Calculated properties

With PBEsol, we obtain for the (10$\bar{1}$0) face of MoTaN$_2$ in P$\bar{3}$m1, no. 164 (5.0-Å-thick slab) a work function φ of 4.7 eV.

Calculations on the (010) face of orthorhombic NiTiSi (3.6-Å-thick slab) with PBEsol yield a work function φ of 4.5 eV.

Calculations on the (110) face of CoCs$_3$F$_6$ in Fm$\bar{3}$m, no. 225 (10.2-Å-thick slab) with PBE (remark: not the ground state; doubtful: the run may have ended in a false, metastable or unconverged electronic or spin state) yield a work function φ of 4.5 eV.

With LDA, we obtain for the (100) face of TiSi in Cmmm, no. 65 (9.1-Å-thick slab) a work function φ of 4.1 eV.

Calculations on the (11-20) surface of Co2PtNi2 in R3m (7.7 Å film) with PBE yield a work function φ of 4.2 eV.

Calculations on the (001) face of Ni$_2$PAsS$_2$ in P2$_1$, no. 4 (5.6-Å-thick slab) with PBE yield a work function φ of 4.8 eV.

Calculations on a (001) film of Ru (~10 Å thick) with LDA yield a work function φ of 5.2 eV.

Calculations on the (001) surface of WMo2Si6 in C222 (13.2 Å film) with PBE yield a work function φ of 4.2 eV.

Calculations on the (11$\bar{2}$0) face of PtSeTe in P3m1, no. 156 (11.8-Å-thick slab) with PBEsol yield a work function φ of 5.0 eV.

With PBE+D3(BJ), we obtain for a sheet of VSnS4 in P2/m (2 layers) a work function φ of 6.0 eV.

Calculations on the (110) face of D03 W$_3$Ta (4.5-Å-thick slab) with PBEsol yield a work function φ of 4.6 eV.

With PBE, we obtain for the (001) face of Ta$_2$C in Fd$\bar{3}$m, no. 227 (4.4-Å-thick slab) a work function φ of 3.9 eV.

Calculations on the (110) face of NiCoFe$_2$B$_2$ in Fmm2, no. 42 (5.3-Å-thick slab) with r2SCAN yield a work function φ of 4.3 eV.

Calculations on the (11$\bar{2}$0) face of VNb$_2$HfC$_4$ in R3m, no. 160 (7.9-Å-thick slab) with r2SCAN yield a work function φ of 3.7 eV.

Calculations on the (100) surface of Pd2GeSi in Pmn21 (7.0 Å film) with PBEsol yield a work function φ of 4.6 eV.

With revPBE, we obtain for the point defect Cl$_{\mathrm{S}}$ (next to 1 Ta and 2 W) in a sheet of WTaS$_4$ (4.17% Cl doping) (remark: doubtful) a work function φ of 5.7 eV.